Computed values

| Crystal | Space group | Case | Theory | Result |
|---|---|---|---|---|
| W<sub>3</sub>NbS<sub>7</sub>Se | P3m1, No. 156 | - | PBE+D3(BJ) | formation energy per atom -0.94 eV atom⁻¹ |
| HfMoC<sub>2</sub> | P4/mmm, No. 123 | - | MACE-MPA-0 (machine-learned potential) | lowest zone-center optical phonon frequency (negative if imaginary) 76.11 cm-1 |
| ScSb<sub>3</sub>Se<sub>4</sub>Te<sub>2</sub> | R3m, No. 160 | - | PBE+D3(BJ) | unit-cell parameter a 4.047 Å; c lattice constant 57.37 Å; crystal density 6.008 g/cc; average nearest-neighbor distance 2.850 Å |
| CrOCl | - | isolated sheet, in-plane strain: +2.4%, biaxial | HSE06 | theoretical bandgap energy 3.35 eV |
| TaNb4VN6 | P4/mmm | - | TPSS | theoretical bandgap energy 0.00 eV |
| AuAg3In3Ga | Amm2 | -2% biaxial strain in the (010) plane | AM05 | volume per atom 19.1 Å^3/atom |
| Zn2SnSiO6 | R3 | +1% biaxial strain in the (11-20) plane | PBEsol | effective mass of electrons 0.24 m0 |
| Cd<sub>2</sub>SeTe | R3m, No. 160 | (0001)-plane biaxial strain: -3.6%, cell clamped out of plane | bond-order (force field) | energy relative to the unstrained structure 24.98 meV per atom; average in-plane stress (tensile positive) -4.041 GPa |
| InGaSSe | - | isolated sheet, in-plane strain: +0.5%, biaxial | GLLB-SC | effective mass of electrons 0.23 m0 |
| D019 Ti<sub>3</sub>Sn | - | under 12 GPa pressure | PBEsol | dilatation ΔV/V -7.753 % |
| anhydrite (CaSO<sub>4</sub>) | - | (100)-plane biaxial strain: +1%, cell clamped out of plane | optB88-vdW | theoretical min. direct gap 6.173 eV |
| TaWGe<sub>2</sub>Si<sub>2</sub> | Cm, No. 8 | - | PBE | total density of states (TDOS) at E<sub>F</sub> 0.256 states/eV per atom |